DFT (r2SCAN) run on monoclinic Ba5In (C2/m) finished: net magnetization = 0.00 Bohr magnetons per atom
r2SCAN+U run on monoclinic ZnFe2F6 (P21/c) finished: net magnetization = 0.00 Bohr magnetons per atom